Calculated properties

With r2SCAN+rVV10, we obtain for trigonal NbO$_{4}$SeF (space group P3$_{1}$, no. 144) a density ρ of 4.06 g/cm^3, a decomposition energy (negative if stable) of 31 meV atom⁻¹ and an atomisation energy per atom of 5.18 eV per atom.
With r²SCAN, we obtain for triclinic CuSrS$_{2}$O$_{6}$ (space group P$\bar{1}$, no. 2) a density ρ of 3.55 g/cm^3, a decomposition energy (negative if stable) of 87 meV atom⁻¹, an atomisation energy per atom of 4.63 eV per atom and a density of states at the Fermi level of 0.17 per eV per atom.
With r2SCAN+U, we obtain for rhombohedral NiBa$_{2}$Te$_{3}$O$_{12}$ (space group R$\bar{3}$m, no. 166) a density ρ of 5.81 g/cm^3 and a decomposition energy (negative if stable) of 52 meV atom⁻¹.
Calculations on monoclinic Ba$_{2}$Tl$_{2}$GeSe$_{5}$ (space group P2$_{1}$, no. 4) with r²SCAN yield a density ρ of 5.45 g/cm^3, a decomposition energy (negative if stable) of 64 meV atom⁻¹ and an atomisation energy per atom of 3.66 eV per atom.